Simulation summary

We ran r²SCAN on orthorhombic Fe4ScSi2 [Pnnm, orthorhombic] and found that its shear elastic modulus is 81 GPa and its elastic modulus is 204 GPa. We ran r²SCAN on Cs2Zn3F8 [Cmmm] and found that its shear elastic modulus is 38 GPa and its elastic modulus is 97 GPa.